Calculated properties

## Bi2 Po2 Se1 (space group R3̄m, rhombohedral), neutral Se-on-Bi antisite defect, pure-element reservoirs, 35-atom supercell
HSE06+D3(BJ) results
remark: doubtful: it includes the strain energy of another functional's geometry
E_form: 1.58 eV

## CoSnF6 (space group R-3)
LDA results
largest on-site spin moment: 2.751 μB

## O6 Sc1 Ti2 V1 (space group R3, rhombohedral)
r2SCAN results
a: 5.150 Å
c lattice constant: 13.93 Å

## C4 Hf1 V3(112̄0) surface (space group R3̄m, rhombohedral), 4.5 Å slab
HSE06 results
computed VBM–CBM gap: 0.00 eV

## C2 Cr1 O6 Rb1 (space group R3̄, rhombohedral)
LDA+U results
largest on-site spin moment: 2.904 μB

## RbCrO3Cl (space group P21/c), neutral Li interstitial, 24-atom cell
LDA results
total spin moment per cell: 1 μB
largest on-site spin moment: 0.404 μB

## Hf3 S2 Se6 V1 (space group Cm, monoclinic), 2D sheet, 1L
r2SCAN+D3(BJ) results
D(E) averaged from about 0.2 eV below to about 0.2 eV above EF: 0.199 states/eV per atom
spin polarization P close to the Fermi level: 76.25 %
largest on-site spin moment: 1.273 μB

## Hf2 Nb1 S8 Zr1 (space group Pm, monoclinic)
vdW-DF3-opt2 results
D(E) averaged from about 0.4 eV below to about 0.4 eV above EF: 0.319 states/eV per atom

## Mg5PdAg4, (101) film, about 13 Å thick ({510} on the underlying cubic axes)
PBEsol results
a: 3.237 Å
b-axis length: 16.77 Å
average distance from each atom to its closest neighbor: 2.766 Å
distance between the outermost atomic planes: 11.89 Å

## Au1 Ba1 Sn1(112̄0) surface (space group P6₃/mmc, hexagonal), 7.0 Å slab
rev-vdW-DF2 results
vacuum work function: 3.53 eV

## D024 TiPt₃(0001) surface (space group P6₃/mmc, hexagonal), 11.2 Å slab
optB86b-vdW results
remark: doubtful: it includes the strain energy of another functional's geometry
specific surface energy: 2.19 J/m2

## Cs2TlTiCl6 (space group Fm-3m), Zr substituting for Ti, 1 in 4
CAM-B3LYP results
total spin moment per cell: 4 μB
largest on-site spin moment: 1.147 μB

## MgZr2Pt (space group P4mm), (110) surface, 9.4 Å film
PET-OMAD-S (machine-learned potential) results
specific surface energy: 1.45 J/m2

## Cd2SSe (space group Cm), neutral S-on-Se antisite (site 2 of 2), 32-atom cell
HSE06 results
average outward movement of the atoms coordinating the defect site: -0.077 Å
greatest distance moved by any host atom: 0.100 Å

## VCl3 (space group P-31m), sheet, 2 layers
HSE06+D3 results
largest on-site spin moment: 1.888 μB

## Co8 Fe5 Ir1 (space group Amm2, orthorhombic)
r2SCAN results
ρ_calc: 9.724 g/cm³
average distance from each atom to its closest neighbor: 2.465 Å
a: 3.572 Å
b-axis length: 3.574 Å
c lattice constant: 25.23 Å
average distance d_avg from Ir to the 12 nearest atoms: 2.610 Å